First-principles data

Calculations on C on an inner site of N in free-standing monolayer WSi2N4 with HSE (remark: a carrier spreads over the cell; such sites, shapes and spins missed their lab check) yield a net spin moment (charge 0) of 1 μB, a distance from the C atom to its nearest neighbour, Si (charge 0) of 1.78 Å and a Bader charge of the C atom (charge 0) of -1.82 e.
Calculations on H at an O vacancy near the interface of SiO2 with Si-strained Si0.75Ge0.25(110) (depth in a-SiO2 = 0.3 Å, relative to interface 1) with HSE (remark: one site in one model) yield a net spin moment (charge state +1) of 0.00 μB, a length of the H atom's shortest bond, to Si (charge state +1) of 1.623 Å and an intrinsic atomic orbital (IAO) charge of the H atom (charge state +1) of -0.18 e.
With HSE, we obtain for V_Ga near the HfO2/GaAs(110) interface (interface 2 (lower GaAs (110) vs HfO2), 5.0 Å into GaAs, site with 4 As bonds) (remark: one site in one model; the defect moves or rebonds away from this site) a net spin moment (charge state +3) of 0.00 μB and a shortest distance across the vacancy, As-As (charge state +3) of 2.48 Å.
With HSE, we obtain for Cl adsorbed on free-standing single-layer GaTe (remark: such sites, shapes and spins missed their lab check) a net spin moment (charge +1) of 0.0 μB, a distance from the Cl atom to its nearest neighbour, Ga (charge +1) of 2.18 Å, a height of the Cl atom above the sheet's outer atomic plane (charge +1) of 2.80 Å, a Bader charge of the Cl atom (charge +1) of -0.60 e, a net spin moment (charge 0) of 1 μB and a distance from the Cl atom to its nearest neighbour, Ga (charge 0) of 2.20 Å.
With HSE, we obtain for a vacancy on the Ga site near the interface of Si3N4 on both polar surfaces of Al0.25Ga0.75N (5.8 Å into the Al0.25Ga0.75N from interface 1, the metal face, (0001), of Al0.25Ga0.75N against Si3N4, site bonded to 4 N) (remark: one site in one model; the defect moves or rebonds away from this site) a net spin moment (charge state +3) of 0.00 μB and a shortest distance across the vacancy, N-N (charge state +3) of 1.26 Å.
Calculations on an O vacancy near the interface of Si2N2O on Si(001) (0.3 Å into the amorphous Si2N2O from interface 1, at a site bonded to 2 Si) with HSE (remark: one site in one model) yield a net spin moment (charge state 0) of 0.00 μB and a shortest distance across the vacancy, Si-Si (charge state 0) of 2.88 Å.
With HSE, we obtain for Sb substituting for Si near the interface between Si4O5N2 and Si(001) (a-Si4O5N2 side, 1.2 Å from interface 2, local coordination 1 N + 3 O) (remark: one site in one model) a net spin moment (charge state +1) of 0.00 μB, a length of the Sb atom's shortest bond, to O (charge state +1) of 1.931 Å and an intrinsic atomic orbital (IAO) charge of the Sb atom (charge state +1) of 1.16 e.
With HSE, we obtain for a Si vacancy near the interface of SiO2 on Si0.5Ge0.5(001) strained to Si (4.9 Å into the Si0.5Ge0.5 from interface 1, at a site bonded to 2 Ge + 2 Si) (remark: one site in one model) a net spin moment (charge state -1) of 1 μB, a shortest distance across the vacancy, Si-Ge (charge state -1) of 2.83 Å and a largest Hirshfeld spin of one atom, on Si (charge state -1) of 0.30 μB.